We ran PBE on LiMgP in P-62m, hexagonal and found that its ρ is 2.165 g cm⁻³, its mean distance to the closest neighbouring atom is 2.563 Å, its unit-cell edge length a is 6.550 Å, its unit cell dimension c is 3.852 Å and its mean distance between the lithium site and the 4 closest atoms is 2.515 Å.
We ran LDA on Fe2IrNi2Pd3 in Pmmm, orthorhombic and found that its ρ is 12.31 g cm⁻³, its mean distance to the closest neighbouring atom is 2.569 Å, its unit-cell edge length a is 3.568 Å, its lattice constant b is 3.767 Å, its unit cell dimension c is 7.435 Å and its mean distance between the iridium site and the 12 closest atoms is 2.599 Å.
We ran PBEsol on elpasolite Cl6Cs2LaLi in Fm-3m, cubic and found that its ρ is 3.498 g cm⁻³, its mean distance to the closest neighbouring atom is 2.809 Å, its unit-cell edge length a is 10.58 Å and its mean distance between the lanthanum site and the 6 closest atoms is 2.740 Å. Experiment gives Cl6Cs2LaLi (Fm-3m) a = 10.724 Å (elpasolite (cubic K2NaAlF6 type), powder X-ray diffraction). Experiment gives Cl6Cs2LaLi (elpasolite, Fm-3m) a density of 3.3 g/cm³ (single crystal, Ce-doped).
When LaO4Sb in Cmc2_1, orthorhombic is calculated with LDA, the ρ is 6.778 g cm⁻³, the mean distance to the closest neighbouring atom is 2.028 Å, the unit-cell edge length a is 3.947 Å, the lattice constant b is 14.54 Å, the unit cell dimension c is 5.544 Å and the mean distance between the antimony site and the 6 closest atoms is 1.980 Å.
We ran PBEsol on Cu2GaS4Tl in I-4, tetragonal and found that its ρ is 5.457 g cm⁻³, its mean distance to the closest neighbouring atom is 2.318 Å, its unit-cell edge length a is 5.432 Å, its unit cell dimension c is 10.92 Å and its mean distance between the thallium site and the 4 closest atoms is 2.553 Å.
We ran rev-vdW-DF2 on ZrTaSe2Te2 in P-6m2 and found that its ρ is 7.410 g cm⁻³, its mean distance to the closest neighbouring atom is 2.765 Å, its unit-cell edge length a is 3.593 Å, its unit cell dimension c is 13.74 Å and its mean distance between the zirconium site and the 6 closest atoms is 2.889 Å.
When Se2Zr in Fm-3m, cubic is calculated with PBE, the ρ is 5.768 g cm⁻³, the mean distance to the closest neighbouring atom is 2.856 Å, the unit-cell edge length a is 6.596 Å and the mean distance between the selenium site and the 4 closest atoms is 2.856 Å. In experiments on Se2Zr (P-3m1), the density is 5.47 g/cm³.
We ran PBE on Au2FeNi in P4/mmm, tetragonal (remark: not the ground state) and found that its ρ is 14.19 g cm⁻³, its mean distance to the closest neighbouring atom is 2.721 Å, its unit-cell edge length a is 4.042 Å, its unit cell dimension c is 3.644 Å and its mean distance between the gold site and the 12 closest atoms is 2.767 Å.